First-principles data

At the DD-PBE0 on HSE06 geometries level, Sn on Hf's site in monoclinic HfO2 (space group P21/c) (charge -1, spin 1/2, about C1 symmetry) (remark: this charge is never the stable one) shows a N↑ − N↓ summed over all Hf atoms of 0.09 electrons, a N↑ − N↓ summed over all O atoms of 0.51 electrons and a N↑ − N↓ summed over all Sn atoms of 0.41 electrons.